formula & space group & case & theory & result \\
\hline
LuAu$_{3}$ & Pmmn, no. 59 & (100) face, d$_{slab}$ = 7.4 Å & DFT-r2SCAN & mean distance to the nearest neighbour 2.905 Å; distance between the film's outermost nuclei 5.045 Å; shortest distance between two atoms 2.885 Å \\
Zr$_{6}$MnCu & Cmmm, no. 65 & - & DFT-r2SCAN & volume 19.9 Å³ per atom \\